Computed values

| Formula | Symmetry | System | Theory | Remark | Result |
|---|---|---|---|---|---|
| SiC | F-43m | cleavage on the (100) plane, cut between atomic planes 1.09 Å apart, with Si outermost on one side and C on the other, reconstructed in a cell of 4.35 × 4.35 Å | PBEsol on rescaled r2SCAN geometries | not checked against measurements; may depend on the slab's thickness | work of cleavage into two relaxed surfaces with the energetically most favourable structure found at the r2SCAN level 6.80 J/m^2 |
| SrTiO3 | Pm-3m | cleavage on the (111) plane, cubic perovskite structure, a cut that shares one atomic plane's atoms between the two sides, with O outermost on one side and Sr and O on the other | HSE06 on r2SCAN geometries | not checked against measurements; in r2SCAN the structure is unstable, or nearly so, even before it's strained; may depend on the slab's thickness | relaxed W_sep (1×1 cell, total for the two surfaces) 3.01 J/m^2 |
| Cu3Pt | Pm-3m | cleavage on the (111) plane, L12 structure, cut between atomic planes 2.13 Å apart, with Cu and Pt outermost on both sides | PBEsol on rescaled r2SCAN geometries | not checked against measurements | relaxed W_sep (1×1 cell, total for the two surfaces) 3.43 J/m^2; unrelaxed cleavage energy (total for both faces) 3.44 J/m^2; maximum traction under rigid separation (estimated at the r2SCAN peak-traction opening) 26.0 GPa |
| beryllium telluride (BeTe) | No. 216 | cleavage along the (100) plane, 5.66 Å × 5.66 Å simulation cell, separated along a stepped cut | HSE06 on r2SCAN geometries | not checked against measurements; the clean faces are a reconstruction, which may need heat to form; may depend on the slab's thickness | work of cleavage into two relaxed surfaces with the energetically most favourable structure found at the r2SCAN level 1.509 J/m^2 |
| iridium (Ir) | No. 225 | decohesion at a (111) layer of tin atoms substituting for iridium, Sn coverage 3.91 atoms nm⁻² or 1 per 4 primitive 1×1 cells, no net cell charge, cleavage through a 2.22 Å interlayer gap | PBEsol on rescaled r2SCAN geometries | not checked against measurements | relaxed cleavage energy (sum over both faces) 4.18 J/m^2 |
| iron (Fe) | No. 229 | decohesion at a (100) layer of aluminum atoms substituting for iron, Al coverage 3.22 atoms nm⁻² or 1 per 4 primitive 1×1 cells, no net cell charge, cleavage through a 1.39 Å interlayer gap | PBEsol | not checked against measurements | relaxed cleavage energy (sum over both faces) 5.69 J/m^2 |
| hafnium (Hf) | No. 194 | cleavage along the (101̄1) plane, bulk interplanar distance at the cut d = 2.02 Å | r2SCAN+rVV10 on r2SCAN geometries | not checked against measurements; r2SCAN probably overstates the clean faces' magnetism | relaxed W_sep (1×1 cell, total for the two surfaces) 4.36 J/m^2; unrelaxed cleavage energy (total for both faces) 4.48 J/m^2; maximum traction under rigid separation (estimated at the r2SCAN peak-traction opening) 19.3 GPa |
| copper (Cu) | No. 225 | decohesion at a (111) layer of aluminum atoms substituting for copper, Al coverage 6.03 atoms nm⁻² or 1 per 3 primitive 1×1 cells, no net cell charge, cleavage through a 2.06 Å interlayer gap | RPBE on rescaled r2SCAN geometries | not checked against measurements | relaxed cleavage energy (sum over both faces) 2.13 J/m^2 |
| SrF2 | Fm-3m | cleavage on the (110) plane, fluorite-type structure, with a stepped cut in a cell of 4.09 × 11.58 Å | r2SCAN+rVV10 on r2SCAN geometries | not checked against measurements | work of cleavage into two relaxed surfaces with the energetically most favourable structure found at the r2SCAN level 1.394 J/m^2 |
| barium titanate (BaTiO₃) | No. 99 | cleavage along the (110) plane, tetragonal perovskite structure, a cut that shares one atomic plane's atoms between the two sides, with O outermost on both sides, reconstructed in a cell of 6.96 × 6.96 Å at 107° | r2SCAN | not checked against measurements; in r2SCAN the structure is unstable, or nearly so, even before it's strained; may depend on the slab's thickness | work of cleavage into two relaxed surfaces with the energetically most favourable structure found at the r2SCAN level 2.28 J/m^2 |
| bismuth telluride (Bi₂Te₃) | No. 166 | cleavage along the (0001) plane, tetradymite structure, cleaved between atomic planes 2.97 Å apart, Te-terminated on both sides | optB88-vdW on rescaled r2SCAN+rVV10 geometries | not checked against measurements | relaxed W_sep (1×1 cell, total for the two surfaces) 0.329 J/m^2; unrelaxed cleavage energy (total for both faces) 0.329 J/m^2; peak traction for rigid separation, estimated at the r2SCAN+rVV10 peak opening 1.24 GPa |
| BN | F-43m | cleavage on the (110) plane, cut between atomic planes 1.28 Å apart, with B and N outermost on both sides, reconstructed in a cell of 2.55 × 7.22 Å | r2SCAN | not checked against measurements | work of cleavage into two relaxed surfaces with the energetically most favourable structure found at the r2SCAN level 5.37 J/m^2 |